First-principles data

| Crystal | Space group | System | Method | Result |
|---|---|---|---|---|
| HfWO5 | #25 | +2% biaxial (001) strain at constant perpendicular cell length | r²SCAN | average nearest-neighbor distance ⟨dNN⟩ 1.902 angstrom; min. O–1NN distance 1.775 angstrom; distance from oxygen to the furthest atom in its first coordination sphere 2.177 angstrom |
| AgNiPCl | #160 | at the lattice parameters of AgNiPBr | PBEsol | average nearest-neighbor distance ⟨dNN⟩ 2.379 angstrom; average nearest-neighbor distance at the 6-coordinate Cl site 2.754 angstrom |
| Ga3B2NP4 | #160 | [0001]–[11-20] shear strain: +6.75% | r²SCAN | average nearest-neighbor distance ⟨dNN⟩ 1.991 angstrom; min. Ga–1NN distance 2.067 angstrom; distance from gallium to the furthest atom in its first coordination sphere 2.329 angstrom |
| SnSb2Te4 | - | atomically thin sheet | PBEsol | average nearest-neighbor distance ⟨dNN⟩ 3.042 angstrom; vertical height h between the lowest and highest atoms 11.02 angstrom; lattice parameter a 4.294 angstrom; average nearest-neighbor distance at the 6-coordinate Sb site 3.070 angstrom |